Compound, Space group, System, Theory, Remark, Formation energy [eV]
Ca2Zn3GaGe4, "P-4m2, No. 115", "neutral C in an interstitial position, pure-element reservoirs, 30-atom supercell", r²SCAN+D3(BJ)-ATM, -, 2.6
Bi2Sb2Te3, "R-3m, No. 166", "neutral vacant Sb site, pure-element reservoirs, 28-atom supercell", DFT (PBEsol), -, 0.9
CrIr3, "Pmmn, No. 59", "neutral vacant Ir site (site 1 of 2), Cr-rich environment, 32 atoms per supercell", r²SCAN+rVV10, -, 1.3
La2Zn3GaGe4, "P-4m2, No. 115", "neutral vacant La site, pure-element reservoirs, 30-atom supercell", DFT (PBEsol), doubtful, 2.9
Sc6As5Te, "C2/m, No. 12", "neutral Te-on-As antisite defect (site 1 of 3), pure-element reservoirs, 36-atom supercell", WC, doubtful: it includes the strain energy of another functional's geometry, 0.4
Si2CGe, "Pmc21, No. 26", "neutral vacant Si site (site 3 of 4), pure-element reservoirs, 32-atom supercell", MACE-MPA-0 (machine-learned potential), doubtful: it relaxed to a cell whose proportions differ from the given one's by over 8%, 1.4
Ca2Pd4InSb3, "P-4m2, No. 115", "neutral Ca-on-Pd antisite defect (site 2 of 3), pure-element reservoirs, 30-atom supercell", BEEF-vdW, doubtful: it includes the strain energy of another functional's geometry, 0.8
ordered PbS0.625Se0.375, "P-1, No. 2", "neutral vacant S site (site 2 of 3), pure-element reservoirs, 32-atom supercell", hybrid DFT (HSE06), doubtful: it includes the strain energy of another functional's geometry, 2.3
Hf7TiC6N2, "Cm, No. 8", "neutral C-on-N antisite defect (site 2 of 2), pure-element reservoirs, 32-atom supercell", MACE-MPA-0 (machine-learned potential), -, 1.8
Ca4Mg3H14, "P-62m, No. 189", "neutral vacant H site (12-fold site), pure-element reservoirs, 63-atom supercell", DFT (PBEsol), -, 1.3
Ca2Ag7Al3, "P2/m, No. 10", "neutral Ca-on-Ag antisite defect (site 2 of 5), pure-element reservoirs, 24-atom supercell", DFT (r2SCAN), -, 0.5
Ba6PdAu2Ag, "R3, No. 146", "neutral Pd interstitial, pure-element reservoirs, 30-atom supercell", DFT (PBEsol), -, -0.7